Compound & Case & Method & Remark & La segregation energy with respect to the middle of the slab (negative values favour segregation) [eV per La] \\
\hline
vacuum-separated ZrO$_2$ (111) slab containing 6 cation layers and constructed from the monoclinic structure (space group P21/c) & 2 substitutional La (surface-layer Zr site) and 1 V_O per 49 Å² supercell, clean slab & LDA on r²SCAN+rVV10 geometries & the same calculation in r2SCAN+rVV10 missed its lab check & -1.517 \\